LDA on r2SCAN+rVV10 geometries run on unsupported 5-cation-layer HfO₂ (1̄11) slab cleaved from the monoclinic P21/c phase, 4 HF(ads) per side per cell, cell area 44 Å² (remark: not checked against measurements) finished: surface formation energy (mean of both faces, relative to the crystal and free HF at 0 K) = -1.33 J/m^2, energy with respect to the bulk monoclinic (P21/c) phase and isolated HF at 0 K = -361.1 meV per cation, ΔE per adsorbed HF with respect to the clean film (negative when adsorption is favored) = -1.852 eV
r2SCAN on r2SCAN+rVV10 geometries run on unsupported 8-cation-layer Hf₀.₅Zr₀.₅O₂ (110) slab cleaved from the monoclinic P21/c phase, interleaved Hf and Zr planes, top and bottom surfaces each with 4 H₂O adsorbed per 38 Å² cell (remark: the same calculation in r2SCAN+rVV10 missed its lab check) finished: surface formation energy (mean of both faces, relative to the crystal and free H2O at 0 K) = -0.63 J/m^2, ΔE per adsorbed H₂O with respect to the clean film (negative when adsorption is favored) = -1.317 eV
one-shot HSE06 on r2SCAN+rVV10 orbitals and geometries run on free-standing (112) slab of tetragonal (P42/nmc) ZrO₂ with 8 cation layers, planes indexed in a 3.6 Å × 3.6 Å × 5.2 Å cell, 3 O → 2 N exchanges at a coverage of 1 per 37 Å² cell on each face (remark: not checked against measurements; it may have no barrier to the lower form; only metastable) finished: surface formation energy (mean of both faces, relative to the crystal and free NH3 and H2O at 0 K) = 3.25 J/m^2, formation energy relative to bulk monoclinic P21/c and gas-phase NH₃ and H₂O at 0 K = 1033.2 meV per cation, energy of the substituted film plus released H₂O minus that of the bare film plus consumed NH₃, per 3 O replaced by 2 N = 3.786 eV, IP − IP_bare (each from the bulk valence band edge and averaged over both faces) = -0.22 eV